formula  symmetry  system  theory  remark  result
hexagonal BN  -  nearest-neighbor O_N–Si_B pair, at the measured lattice, charge +1, spin 1/2, about Cs symmetry, nucleus: B with 2 N at 1.40 to 1.43 Å and 1 O at 1.47 Å, 2.68 Å from the atom with the most spin, mean of 2 alike  DFT-HSE06  in a test radical the isotropic part was over 25% off the all-electron value  a_iso(¹¹B) -1.39 MHz; ¹¹B anisotropic hyperfine constant b (A∥ = a + 2b) 0.83 MHz
hexagonal N1 Ta1  P-6m2  platinum diffusion by exchange with a vacancy, N-site species + V_N pair, chemical-potential range cut off by elemental precipitation or spontaneous vacancies, stability against other compounds not imposed  PBEsol on r2SCAN geometries  the same calculation in r2SCAN missed its lab check; an upper bound; diffusion in real samples may be far faster  diffusion activation energy at the equilibrium vacancy concentration under Ta-rich conditions 5.41 eV; diffusion activation energy at the equilibrium vacancy concentration under N-rich conditions 8.08 eV
corundum (Al2O3)  -  Cr_Al, charge +1, spin 1, about C1 symmetry, nucleus: Cr with 6 O at 1.84 to 1.96 Å, part of the defect and with the most spin  DD-PBE0 on HSE06 geometries  -  Voronoi spin population of the atom 1.959 electrons
single Sn atom adsorbed on Ag(111)  -  adsorbed without reacting with the surface  RPBE  the same calculation in r2SCAN+rVV10 missed its lab check  adsorption energy relative to the isolated gas-phase atom (positive = exothermic) 2.24 eV
a shorted capacitor of polar (Pca21) Hf0.5Zr0.5O2 (111) between Pt(111) electrodes  -  6 cation planes thick, ordered alloy, fcc Pt strained to fit the film, abrupt single-domain model, polarization counted from cubic fluorite, with 1 O added for each outermost cation at its top interface, polarized away from the top interface  LDA on r2SCAN+rVV10 geometries  not checked against measurements; an electrode reconstructed; an electrode reconstructed in the reference capacitor  change in conduction band offset at the top electrode relative to the stoichiometric interface 0.59 eV
hexagonal C2 Si1 Ti3  P6_3/mmc  La_Si  optB86b-vdW on r2SCAN geometries  not checked against measurements  solution energy of La relative to bulk La and bulk Si 2.75 eV
HI adsorbed on Ru(0001) with an F precoverage of 11.8 nm⁻²  -  in-plane cell area 1.02 nm²  optB88-vdW//rev-vdW-DF2  the same calculation in rev-vdW-DF2 missed its lab check on clean surfaces; an adsorbed state may be short-lived  weakening of adsorption relative to the clean surface (positive if weaker) 0.21 eV
a-InGaO (In:Ga = 3:1)  -  O atom (bonded to 3 In and 1 Ga; 3.22 Å from the defect) at an O vacancy (charge +2; the missing O was bonded to 3 In and 1 Ga; nearest metals In at 2.1 Å, Ga at 2.4 Å, In at 2.5 Å, In at 2.7 Å and Ga at 3.3 Å)  LAK on r2SCAN geometries  such values missed their lab check; a learned potential made the glass  C_Q(¹⁷O) -1.35 MHz
N_O point defect close to the interface of amorphous Al2O3 on amorphous In3GaZn2O8  -  0.1 Å into the amorphous In3GaZn2O8 from interface 1, at a site bonded to 1 Al + 1 Ga + 1 In, Fermi level at the VBM of amorphous In3GaZn2O8, against N2 molecules and O2 molecules  DFT-HSE06  one site in one model; includes a wider rearrangement of the stack; its depth differs with its charge; not checked against measurements  E_f (q = +2) 0.78 eV
adsorbate-free Ir(111) surface  -  ordered monolayer of the sulfonic acid C6H6O3S (R-SO3H → RSO3* + ½ H2, R = phenyl), grafting density 3.93 molecules/nm², 2 per simulation cell  optB88-vdW on rev-vdW-DF2 geometries  not checked against measurements; a thicker slab probably binds a little more strongly  monolayer formation energy per molecule from the uncoated substrate and the vapor (negative values favorable) -1.35 eV
SiO2(101) (α-cristobalite, 4.9 single silanols/nm²)  -  band of the Si-O stretch of OH bonded to Ru and Si (mixed with the C-C stretch of CH2 bonded to two C; 2 modes per cell) at the reacting site after the step Ru(chd)(CO)3 → Ru(chd)(CO)2* + CO (chd = 1,3-cyclohexadiene), in-plane cell area of 1.6 nm²  DFT-PBEsol  such values missed their lab check in r2SCAN+rVV10; the product may have lower forms  intensity-weighted average harmonic wavenumber 868 1/cm
HfO2(001) (monoclinic, clean surface)  -  C atom (bonded to 3 H and Al; one of 2 alike) of intact adsorbed AlMe2Cl, areal coverage of 0.95 per square nanometer  HSE06 ΔSCF on r2SCAN+rVV10 geometries  its lab check passed, but had no case like this; the surface is metastable, as it has a lower form; a bond of the surface opens  BE(C 1s) relative to E_vac of the surface prior to adsorption (single-line experimental calibration) 288.38 eV